Simulation summary

1. SiI4 adsorbed on Si-terminated t-MoSi2(112): optB88-vdW//rev-vdW-DF2 (remark: the same calculation in rev-vdW-DF2 missed its lab check; an adsorbate has partly split; some starts fell apart, so it may be short-lived) adsorption energy (negative values indicate binding) -2.17 eV, E_form (ref. HI(g), SiH4(g), H2(g)) -4.90 eV
2. N2 on clean amorphous InGaZnO4, coverage 0.86 per nm², intact: RPBE-D3//r2SCAN+rVV10 (remark: not checked against measurements; one small patch, and a learned potential made the glass) E_ads (negative for stable adsorption) -0.24 eV
3. SiH4 on the bare p(2×2)-reconstructed Si(100) surface with buckled dimers, coverage 0.85 per nm², intact: CCSD(T)-corrected RPA+rSE//r2SCAN+rVV10 (remark: not checked against measurements; at best metastable, as a reacted form is lower in r2SCAN+rVV10) E_ads (negative for stable adsorption) -0.33 eV
4. bare Au(111) with adsorbed AlMe2Cl, coverage 0.86 per nm², intact: r2SCAN+rVV10 (remark: this method missed its lab check; the real surface's reconstruction is left out; counts from the monomer, though the vapour can be largely dimers) E_ads (negative for stable adsorption) -1.09 eV
5. ZrCl4 on Si0.5Ge0.5(100)-(2×1):H, one H on every dimer atom, coverage 0.82 per nm², intact: RPA+rSE@PBEsol//r2SCAN+rVV10 (remark: not checked against measurements; one random arrangement of the alloy) E_ads (negative for stable adsorption) -0.63 eV
6. AlEt3 adsorbed on bare α-quartz SiO2(0001), closed by siloxane bridges, coverage 0.70 per nm², intact: rev-vdW-DF2//r2SCAN+rVV10 (remark: not checked against measurements; counts from the monomer, though the vapour can be largely dimers) E_ads (negative for stable adsorption) -0.58 eV
7. Mo(PF3)6 adsorbed on Mo/N-terminated β-Mo2N(001): RPBE//rev-vdW-DF2 (remark: the same calculation in rev-vdW-DF2 missed its lab check) adsorption energy (negative values indicate binding) 0.47 eV, energy of formation from Mo(s), HF(g), PH3(g) and H2(g) -7.46 eV
8. (benzene)(1,3-cyclohexadiene)ruthenium adsorbed on diamond(100)-(2×1), with one H on each dimer atom, coverage 0.99 per nm², intact: RPBE-D3//r2SCAN+rVV10 (remark: not checked against measurements) E_ads (negative for stable adsorption) -0.55 eV
9. Al(EtCp) adsorbed on Al/Co-terminated CoAl(110): RPBE//rev-vdW-DF2 (remark: the same calculation in rev-vdW-DF2 missed its lab check) adsorption energy (negative values indicate binding) -2.26 eV, formation energy relative to Al(s), CH4(g) and H2(g) 6.45 eV
10. O2 adsorbed on Ru(0001) precovered with 2.9 tmm per nm², 1.02 nm² cell, tmm: trimethylenemethane: r2SCAN+rVV10//rev-vdW-DF2 (remark: the same calculation in rev-vdW-DF2 missed its lab check on clean surfaces; an adsorbed state may be short-lived) adsorption energy (negative values indicate binding) -2.25 eV
11. adsorbed MoBr4 on Mo(110) with preadsorbed N at 8.0 atoms/nm², 1.12 nm² cell: RPBE//rev-vdW-DF2 (remark: the same calculation in rev-vdW-DF2 missed its lab check on clean surfaces; the layer rearranges into a higher form than its reference, and a lower one may exist; an adsorbed state may be short-lived; it may split as it lands) adsorption energy (negative values indicate binding) -0.94 eV, change in adsorption energy relative to the clean surface (positive = weaker binding) 3.14 eV
12. CH4 adsorbed on a free monolayer of WSe2, coverage 0.66 per nm², intact: rev-vdW-DF2//r2SCAN+rVV10 (remark: not checked against measurements) E_ads (negative for stable adsorption) -0.11 eV
13. N2O on fluorinated β-phase Ga2O3(010) with terminal and bridging F densities of 2.9 and 8.7 nm⁻², coverage 0.73 per nm², intact: rev-vdW-DF2//r2SCAN+rVV10 (remark: not checked against measurements; the surface is metastable, as it has a lower form) E_ads (negative for stable adsorption) -0.45 eV
14. amorphous HfO2 bearing 6.7 OH per nm², with adsorbed NH2, coverage 0.84 per nm², intact: RPBE-D3//r2SCAN+rVV10 (remark: not checked against measurements; one small patch, and a learned potential made the glass; at best metastable, as a reacted form is lower in r2SCAN+rVV10) E_ads (negative for stable adsorption) -0.85 eV
15. atomic N adsorbed on hydroxylated monoclinic ZrO2(-111), with 4.5 bridging OH per nm², coverage 0.75 per nm²: rev-vdW-DF2//r2SCAN+rVV10 (remark: not checked against measurements) E_ads (negative for stable adsorption) -1.86 eV, adsorption energy with respect to 1/2 N2(g) 3.30 eV
16. BH3 adsorbed on bare TiN(100), coverage 0.86 per nm², intact: r2SCAN+rVV10 (remark: this method missed its lab check; counts from the monomer, though the vapour can be largely dimers) E_ads (negative for stable adsorption) -2.53 eV
17. Pt(MeCp)Me3 adsorbed on AlN(0001), with NH2 on three in four of the top Al atoms and NH3 on the rest, coverage 1.00 per nm², intact: rev-vdW-DF2//r2SCAN+rVV10 (remark: not checked against measurements; the slab has an unscreened polarization field) E_ads (negative for stable adsorption) -0.53 eV
18. Ni(PF3)4* on Al/Ni-terminated NiAl(110) with Ni* preadsorbed at 21.9 nm⁻², 1.64 nm² cell: RPBE//rev-vdW-DF2 (remark: the same calculation in rev-vdW-DF2 missed its lab check on clean surfaces; may include the slab's own magnetism; the program warned about an electronic state) adsorption energy (negative values indicate binding) 0.33 eV, change in adsorption energy relative to the clean surface (positive = weaker binding) 0.15 eV
19. SiMe3Cl adsorbed on β-Si3N4(0001) with 6.0 OH and 6.0 NH per nm², coverage 0.67 per nm², intact: RPA+rSE@PBEsol//r2SCAN+rVV10 (remark: not checked against measurements; the surface is metastable, as it has a lower form) E_ads (negative for stable adsorption) -0.40 eV
20. CH4 adsorbed on Al-terminated θ-CuAl2(001) precovered with 4.1 CH3 per nm², 1.46 nm² cell: optB88-vdW//rev-vdW-DF2 (remark: the same calculation in rev-vdW-DF2 missed its lab check on clean surfaces; the surface itself rearranges) adsorption energy (negative values indicate binding) -0.26 eV, change in adsorption energy relative to the clean surface (positive = weaker binding) -0.11 eV
21. GaMe3 adsorbed on a free monolayer of MoS2, coverage 0.72 per nm², intact: RPA+rSE@PBEsol//r2SCAN+rVV10 (remark: not checked against measurements) E_ads (negative for stable adsorption) -0.50 eV
22. cyclo-[C(CH2CH3)(SiH3)CHCHCHCH] on Si-terminated CoSi2(111): r2SCAN+rVV10//rev-vdW-DF2 (remark: the same calculation in rev-vdW-DF2 missed its lab check) adsorption energy (negative values indicate binding) -0.63 eV, E_form (ref. CH4(g), SiH4(g), H2(g)) 7.54 eV
23. CF2 adsorbed on bare bixbyite Y2O3(111), coverage 0.52 per nm², intact: ωB97M-V//r2SCAN+rVV10 (remark: not checked against measurements; at best metastable, as a reacted form is lower in r2SCAN+rVV10) E_ads (negative for stable adsorption) -2.14 eV
24. trisilylamine adsorbed on bare InP(110), coverage 0.68 per nm², intact: ωB97M-V//r2SCAN+rVV10 (remark: the same calculation in r2SCAN+rVV10 missed its lab check) E_ads (negative for stable adsorption) -0.87 eV
25. aniline adsorbed on Ge(100)-(2×1), with one OH and one H on each dimer, and every OH on the same side of the row, coverage 0.78 per nm², intact: HSE06-D3//r2SCAN+rVV10 (remark: not checked against measurements) E_ads (negative for stable adsorption) -0.85 eV
26. H2S adsorbed on the clean InAs(110) surface, coverage 0.64 per nm², intact: rev-vdW-DF2//r2SCAN+rVV10 (remark: the same calculation in r2SCAN+rVV10 missed its lab check) E_ads (negative for stable adsorption) -0.68 eV
27. GaEt3 adsorbed on fluorinated bixbyite In2O3(111), with 10.1 F per nm², coverage 0.56 per nm², intact: rev-vdW-DF2//r2SCAN+rVV10 (remark: not checked against measurements; its spin isn't that in which it was relaxed; the gap nearly closes, so it's sensitive to the cell and method; one of several forms of this termination; at best metastable, as a reacted form is lower in r2SCAN+rVV10) E_ads (negative for stable adsorption) -1.46 eV
28. (3-dimethylaminopropyl)dimethylindium adsorbed on hydroxylated wurtzite ZnO(10-10), with 3.0 terminal OH, 3.0 bridging OH and 3.0 H2O per nm², coverage 0.75 per nm², intact: RPBE-D3//r2SCAN+rVV10 (remark: not checked against measurements) E_ads (negative for stable adsorption) -0.77 eV
29. TaCl5 adsorbed on the clean RuAl(110) surface, coverage 1.00 per nm², intact: vdW-DF2 (remark: the same calculation in r2SCAN+rVV10 missed its lab check; at best metastable, as a reacted form is lower in r2SCAN+rVV10) E_ads (negative for stable adsorption) -1.76 eV
30. SiF3CH3 on the (110) surface of tungsten: optB88-vdW//rev-vdW-DF2 (remark: the same calculation in rev-vdW-DF2 missed its lab check) adsorption energy (negative values indicate binding) -0.39 eV, E_form using CH4, SiH4, HF and H2 gases as references -4.41 eV
31. RuCp2 adsorbed on a free monolayer of WS2, coverage 0.72 per nm², intact: ωB97M-V//r2SCAN+rVV10 (remark: not checked against measurements) E_ads (negative for stable adsorption) -0.57 eV
32. ZnEt2 adsorbed on bare Ti(0001), coverage 0.84 per nm², intact: rev-vdW-DF2 (remark: the same calculation in r2SCAN+rVV10 missed its lab check; the program warned about an electronic state; at best metastable, as a reacted form is lower in r2SCAN+rVV10) E_ads (negative for stable adsorption) -2.22 eV